Simulation summary

| compound | functional | relative total energy (Pca21 phase taken as zero) [meV atom⁻¹] |
|---|---|---|
| monoclinic HfO2 | PET-OMAD-S+D3(BJ) (machine-learned potential) | -14.72 |